{"formula": "V₂AlC", "sg": "P6₃/mmc", "case": "Niᵢ defect", "xc": "r²SCAN", "local magnetic moment on Ni [μ_B]": 0, "trace of the relaxation volume tensor [Å³]": 10.4, "shortest nickel-aluminum distance [Å]": 2.10, "shortest nickel-vanadium distance [Å]": 2.69}